Simulation summary

Formula	Theory	Remark	Work of separation into two free surfaces [J/m2]
the (102)[010] symmetric tilt grain boundary in C11b MoSi2	PBEsol	not checked against measurements; a lower structure may exist	3.05
symmetric [1-100] tilt GB on the (22-45) plane in hcp Zr	r²SCAN	not checked against measurements; r2SCAN puts another bulk phase lower; the work of separation may be too high; may not be converged; may depend on the cell's size; the boundary is a wide layer	3.20